Computed values

## gaseous RhBr(CO)2⁺, doublet, cation of: bromodicarbonylrhodium
ωB97X-D3(BJ) results
distance between Rh and Br: 2.300 Å
min. Rh-C distance (centre to ligand): 1.861 Å
longest Rh–C distance from the central atom to a ligand: 2.018 Å
minimum Br-Rh-C angle: 89 °
maximum Br-Rh-C angle: 160 °
angle C-Rh-C: 94 °